Mo-O bond breaking by HF2⁻(aq) in MoO3 modeled as a MoO2(OH)-OMoO2OH cluster, 6 further explicit waters, etchant at 1 mol/L, a path on which the metal first binds the new group by LC-ωPBE-D3(BJ)/SMD//B3LYP-D4 (remark: this method missed its lab check; includes the metal's uptake of water; the metal may hold too few waters; forms with a further bridge, which can be much lower, were left out) → Gibbs free energy of the reactant complex relative to the separated reactants at 25 °C -20.7 kJ mol⁻¹, ΔG of TS1 for Mo-F bond formation at 25 °C with respect to the separate reactants -7.0 kJ mol⁻¹, free energy of intermediate 1 (bond not yet cleaved, new ligand other than water bound to the metal) at 25 °C with respect to the separated reactants -41.7 kJ mol⁻¹, free energy of the Mo–F bond-forming/H-transfer transition state TS2 at 25 °C relative to the reactants at infinite separation -22.1 kJ mol⁻¹, relative free energy of the bond-intact second intermediate bearing a new non-aqua ligand on the metal (25 °C, sum of isolated reactants set to zero) -50.9 kJ mol⁻¹, ΔG‡ for Mo-O bond cleavage via TS3 measured from the separated reactants at 25 °C -21.8 kJ mol⁻¹
HF-mediated W–O bond scission in the WO3 model cluster WO2(OH)-OWO2OH in water, 4 further explicit waters, etchant at 1 mol/L, a path on which the metal first binds the new group by PBE0-D3(BJ)/SMD//B3LYP-D4 (remark: this method missed its lab check; includes the metal's uptake of water; the metal may hold too few waters; forms with a further bridge, which can be much lower, were left out) → Gibbs free energy of the reactant complex relative to the separated reactants at 25 °C -19.8 kJ mol⁻¹, Gibbs free energy of the first transition state (W-F bond formation and 2 H transfers) relative to the separated reactants at 25 °C -1.9 kJ mol⁻¹, Gibbs free energy of the intermediate (bond intact, new non-water ligand on the metal) relative to the separated reactants at 25 °C -48.2 kJ mol⁻¹, ΔG of TS2 vs. separated reactants (W–O cleavage, 25 °C) 2.3 kJ mol⁻¹, Gibbs free energy of the product complex relative to the separated reactants at 25 °C -22.1 kJ mol⁻¹